First-principles data

formula	space group	method	remark	electron effective mass m* [m₀]
tetragonal BeLi2SiTe4	#82	r2SCAN	-	0.62
monoclinic CaTiSnO5	#15	r²SCAN+D3(BJ)-ATM	-	0.57
monoclinic ordered Ga0.4Sc0.6N	#12	PBEsol	-	0.38
orthorhombic Pb4SnS3Te2	#44	HSE06	-	0.18
monoclinic YInGaAlSb4	#6	HSE06	-	0.11
tetragonal Cs2TaOBr5	#107	r2SCAN	doubtful	1.38
monoclinic Lu2Ge2O7	#12	r2SCAN	-	0.41
tetragonal K5CuO2Te	#123	PBEsol	-	0.57
rhombohedral IrAlF6	#148	r2SCAN	-	3.56
triclinic Cs2RbK3TeS2Se3	#1	r2SCAN	-	0.43
trigonal ordered Hg0.25Zn0.75Se0.75Te0.25	#156	mTASK	-	0.12
tetragonal Ta2AsPO10	#115	r2SCAN	-	0.85
monoclinic HfGeO4	#12	PBEsol	-	0.48
HgV2O6	Amm2	SOGGA	-	1.06
orthorhombic ordered In0.2Ga0.2Al0.6As	#44	r²SCAN+SOC	-	0.11
tetragonal Rb2CaMgSb2	#115	SOGGA	-	0.16
CsCdAs	C2/m	r2SCAN	-	0.20
orthorhombic Zr3Pd4BiAs3	#23	PBEsol	-	0.39
monoclinic ordered In0.25Ga0.25Al0.5Sb0.5As0.5	#8	TASK	-	0.10
AgCuZnSiSe4	I-4	r2SCAN	-	0.13
monoclinic ordered Ca2SnSe0.5S3.5	#6	r2SCAN	-	0.34
AgCuBi2S2Te2	C2	r2SCAN	-	0.49
tetragonal PbZnTe2	#115	LAK	-	0.77
monoclinic Sr2SnS4	#11	PBEsol	-	0.38